Computed values

polar orthorhombic (Pca21) HfO2 with Y on 6.25% of the cation sites and compensating vacancies on 1.56% of the O sites, (001) film at -3% biaxial strain, one quasi-random Hf30Y2O63 cell, single domain, axis 1 the long one and 3 along the polarization as counted from fluorite by r²SCAN (remark: not checked against measurements) => elastic constant C11 466 GPa, elastic constant C22 406 GPa, elastic constant C33 442 GPa, elastic constant C23 160 GPa, elastic constant C13 150 GPa, elastic constant C12 215 GPa
the Cu adatom on fcc Cu(110), ideal cut by RPBE + transition-state theory with r2SCAN vibrations (remark: the same calculation in r2SCAN missed its lab check) => log₁₀(D⊥ / cm² s⁻¹) of the defect at 300 °C, perpendicular to [1̄10] -4.6, log10 of the surface-layer thickness times mass-transport surface diffusivity, δD_s, in cm³/s at 100 °C, transverse to [1̄10] -17.6, log10 of the surface-layer thickness times mass-transport surface diffusivity, δD_s, in cm³/s at 300 °C, transverse to [1̄10] -14.7, log10 of the surface-layer thickness times mass-transport surface diffusivity, δD_s, in cm³/s at 400 °C, transverse to [1̄10] -13.9
single Ru adatom on W(110) with 0.25 ML Mg substituted into the top layer by r2SCAN+rVV10 (remark: the added element's arrangement is assumed) => exchange-reaction energy with a surface atom -0.811 eV
gaseous Ga(NH2), name: amidogallium by ωB97M-V//ωB97X-D3(BJ) => Ga(4s) character of the hole left by vertical ionisation 52 %, N(2p) character of the hole left by vertical ionisation 19 %, Ga(4p) character of the hole left by vertical ionisation 16 %, N(2s) character of the hole left by vertical ionisation 6 %, root-mean-square radius of the orbital emptied on vertical ionisation 1.7 Å
wurtzite-structure GaN containing 16.7 at.% zinc and 16.7 at.% silicon relative to total cations, film orientation (0001), +2% biaxial strain, Ga₃₂Zn₈Si₈N₄₈ simulation cell, one quasi-random structure by HSE06 on r2SCAN+rVV10 geometries (remark: this method missed its lab check) => calculated band gap (counting any defect levels) 2.61 eV
gas-phase dissociation CF3COMe⁻ → CH3C(O)CF2 + F⁻, parent molecule: 1,1,1-trifluoroacetone by ωB97M-V//ωB97X-D3(BJ) (remark: not checked against measurements) => dissociation energy D_0 1.77 eV
alpha-quartz SiO₂, S–S defect pair (S_{O}–S_{O}), charge 0, atom: S with 2 Si at 2.08 to 2.09 Å, part of the defect by r²SCAN => ground-state Bader charge of S -1.39 e
a 5-layer stack of WSe2 in AbA BcB CaC AbA CaC stacking, sites lettered from the bottom, anions in capitals by r2SCAN+rVV10 (remark: not checked against measurements) => difference in mean electrostatic potential at the atomic sites (layer 5 minus layer 4, counted from the bottom) 38.7 mV, 2D electron density gained by layer 5 from layer 4 beneath it -1.35 ×10¹² cm⁻²
CO₂(ads) → CO(ads) + O(ads) on Mo(110) at a C precoverage of 5.3 nm⁻², slab area 1.12 × 10⁻¹⁴ cm² per cell by r2SCAN+rVV10//rev-vdW-DF2 (remark: the same calculation in rev-vdW-DF2 missed its lab check on clean surfaces' barriers; the layer has a lower arrangement that the search missed; the surface itself rearranges) => transition-state destabilization relative to the clean surface, both energies referenced to the gas (positive = less stable) -0.28 eV
pseudomorphic Ir overlayer on Co(0001) by GGA-PBEsol (remark: the same calculation in r2SCAN+rVV10 missed its lab check on wetting) => energy cost per film atom of growing monolayer 1 from strain-free bulk metal (negative when wetting is favoured) 0.46 eV, differential formation energy per atom of monolayer 2 (reference: unstrained bulk metal) 1.03 eV, differential formation energy per atom of monolayer 3 (reference: unstrained bulk metal) 0.90 eV, excess surface energy of the monolayer-covered substrate over the bare substrate, bulk-metal reference 1.40 J/m2, cohesive energy per atom of the first monolayer on the substrate, including film–substrate bonding, vs. free atoms (positive = bound) 7.92 eV, energy of the substrate-capped first monolayer relative to the uncapped overlayer, per film atom 0.38 eV
AlRu (Pm3̄m), free-standing 0.8 nm diameter [110] nanowire, wire stoichiometry Al₈Ru₈, 16 atoms in the 1D unit cell by PBEsol on rescaled r2SCAN geometries => largest local magnetic moment on any atom 0.81 Bohr magnetons, minimum local magnetic moment (negative if antiparallel to the largest) -0.02 Bohr magnetons, summed site magnetic moments Σm_i per 16-atom cell 3.54 Bohr magnetons
the fcc Cu(111) / one sheet of 2H-MoS2 / fcc Cu(111) junction, listed from the bottom up, matched at 19:12:19 surface cells, strained by up to 0.1%, each crystal's close-packed rows turned from the last one's by 7° then 7°, the two leads twinned, taking the sheet's zigzag rows by r2SCAN+rVV10 (remark: an idealized interface) => net Bader charge per unit area of the lower Cu 1.5 e/nm², net Bader charge per area of the 2H-MoS2 -3.1 e/nm², areal Bader charge density of the top Cu 1.5 e/nm²
e + OsH₃ → H + OsH₂+ + 2e (dissociative ionization, gas phase) by B2GP-PLYP-D3(BJ)//ωB97X-D3(BJ) (remark: not checked against measurements) => thermodynamic threshold energy at 0 K 11.26 eV
Ti(CH3CH(CH3)O)3 adsorbed on Al-terminated γ-TiAl(110) by rev-vdW-DF2 (remark: this method missed its lab check) => formation energy relative to Ti(s), CH₄(g), H₂O(g) and H₂(g) 0.53 eV
reaction Ru(C6H6)(chd)* + O* → Ru(cyclo[CH2CHCHCHCHCH])(C6H6)* + OH* on Ru(0001) precovered with 7.5 O per nm², 1.59 nm² cell, chd: 1,3-cyclohexadiene by rev-vdW-DF2 (remark: this method missed its lab check on clean surfaces' barriers) => activation energy relative to the separately adsorbed reactants 1.46 eV
(0001)-oriented α-Al₂O₃ with its surface hydroxylated to 15.3 bridging OH per nm², Cl atom (bonded to Mo; accepting an H bond from O) of intact adsorbed MoOCl4, adsorbate coverage of 0.73 per nm² by r2SCAN ΔSCF on r2SCAN+rVV10 geometries (remark: its lab check passed, but had no case like this; a bond of the surface opens; less sure, as electrons probably drifted into a level that the hole pulls down) => Cl 2p3/2 XPS binding energy referred to the vacuum level of the surface before adsorption and calibrated to a single measured peak 202.29 eV